When Na3OCl(100) with a tetragonal MoO2(001) overlayer is calculated with r²SCAN+rVV10 with HSE06 band edges (remark: this method failed a lab check: a barrier's change between two metals on one substrate), the electron barrier is 0.302 eV and the hole barrier is 3.36 eV.
We ran r²SCAN+rVV10 with HSE06 band edges on Pm-3m HoMg(110) on R-3m Cs2O(0001) (remark: this method failed a lab check: a barrier's change between two metals on one substrate; 4f levels left out) and found that its electron barrier is 1.65 eV and its hole barrier is 0.619 eV.